Ni2PdIrO8 (space group Cmm2), (010) surface, slab: large | RPBE | adsorption energy of OH by RPBE: 1.38 eV | adsorption energy of OOH by RPBE: 4.46 eV | adsorption energy of OH less that of OOH by RPBE: -3.07 eV
FeTiMo15S31 (space group P1), (001) surface | RPBE | adsorption energy of OH by RPBE: 0.07 eV
La₂IrSi₃ (111) surface (space group Fmmm) | RPBE | adsorption energy of OH by RPBE: -1.11 eV
RhPt4Ga2 (space group Ibam) | RPBE (remark: +0.41 eV and +0.15 eV on other faces) | adsorption energy of OH by RPBE: 0.12 eV
KRu₄Sb₁₂ (110) surface (space group Im-3), slab: large | RPBE | adsorption energy of OH by RPBE: -0.11 eV | adsorption energy of OOH by RPBE: 3.54 eV | adsorption energy of OH less that of OOH by RPBE: -3.65 eV
Ag2Au (space group Cmcm), (001) surface, slab: large | RPBE (remark: relaxed again to a volume 9% larger than its try's) | adsorption energy of OH by RPBE: 0.81 eV | adsorption energy of OOH by RPBE: 4.14 eV | adsorption energy of OH less that of OOH by RPBE: -3.33 eV
K2MgAu9 (space group Pmm2), (001) surface | RPBE (remark: relaxed again to a volume 8% larger than its try's) | adsorption energy of OH by RPBE: -0.07 eV | adsorption energy of CO by RPBE: -0.57 eV | adsorption energy of OH less that of CO by RPBE: 0.50 eV
Tl2Rh2O7 (space group Fd-3m), (111) surface, slab: large | RPBE | adsorption energy of OH by RPBE: 0.91 eV | adsorption energy of OOH by RPBE: 3.73 eV | adsorption energy of OH less that of OOH by RPBE: -2.82 eV
CoNi₉ (001) surface (space group P2₁) | RPBE | adsorption energy of OH by RPBE: -0.14 eV | adsorption energy of H less that of OH by RPBE: -0.25 eV
Ge28Sb3 (space group R3m), (02-21) surface | RPBE (remark: relaxed again to a volume 9% larger than its try's) | adsorption energy of OH by RPBE: -0.38 eV
Cs5BaPd9Se12 (space group Fmm2), (001) surface, slab: large | RPBE (remark: relaxed again into space group Cm, with a volume 17% larger than its try's) | adsorption energy of OH by RPBE: 1.34 eV | adsorption energy of OOH by RPBE: 4.05 eV | adsorption energy of OH less that of OOH by RPBE: -2.71 eV
Cu₂Mo₃Se₄ (space group P-1) | RPBE | adsorption energy of OH by RPBE: 0.51 eV | adsorption energy of OOH by RPBE: 3.75 eV | adsorption energy of OH less that of OOH by RPBE: -3.24 eV